First-principles data

Calculations on iron fluoride (FeF3) [No. 176] with the RPA on the spins' coupling (on r2SCAN+U's orbitals) yield an energy of antiparallel relative to parallel spins in the random phase approximation of -60 meV per magnetic atom and a superexchange interaction via one bridging anion in the random-phase approximation of -15.0 meV.

Calculations on calcium copper oxide (CaCuO2) [No. 63] with the RPA on the spins' coupling (on r2SCAN+U's orbitals) yield an energy of antiparallel relative to parallel spins in the random phase approximation of -134 meV per magnetic atom.

Calculations on Ga2Mo4O9 [P-3c1] with the RPA on the spins' coupling (on r2SCAN+U's orbitals) yield an energy of antiparallel relative to parallel spins in the random phase approximation of -475 meV per magnetic atom.

Calculations on CrMgP4O12 [No. 15] with the RPA on the spins' coupling (on r2SCAN+U's orbitals) (remark: too small to rank the orders) yield an energy of antiparallel relative to parallel spins in the random phase approximation of 0.0 meV per magnetic atom.